DFT results

DFT (r2SCAN) gives CaLa2S4 in Pbam a ΔHf of -2.44 eV atom⁻¹.

r²SCAN+rVV10 gives Cs2NaAgCl6 in Fm-3m a ΔHf of -1.59 eV atom⁻¹.

DFT (r2SCAN) gives ordered HfSiSe0.5S0.5 in P4/nmm a ΔHf of -1.17 eV atom⁻¹.

In experiments on As2O3 (monoclinic, P21/c), the formation enthalpy is -653 kJ/mol (298 K). r²SCAN+D4 predicts that As2O3 in P41212 has a ΔHf of -1.26 eV atom⁻¹.

DFT (r2SCAN) gives NaLiMg2Bi2 in P-3m1 a ΔHf of -0.47 eV atom⁻¹.

DFT (r2SCAN) predicts that KY(SO4)2 in C2 has a ΔHf of -2.26 eV atom⁻¹.

r²SCAN+U gives Ba3Ti2Tc2O11 in Pm a ΔHf of -2.85 eV atom⁻¹.

r²SCAN+rVV10 gives AuTeI in P21/c a ΔHf of -0.08 eV atom⁻¹.

r²SCAN+U+rVV10 gives Mn7V4O16(OH)3 in P63mc a ΔHf of -2.10 eV atom⁻¹.

DFT (r2SCAN) gives CrNi6Si in P4/mmm (spin polarization neglected) a ΔHf of -0.11 eV atom⁻¹.

DFT (r2SCAN) predicts that V3ReOs4Si in R-3 has a ΔHf of -0.34 eV atom⁻¹.

r²SCAN+U predicts that CrVO4 in Cc has a ΔHf of -2.33 eV atom⁻¹.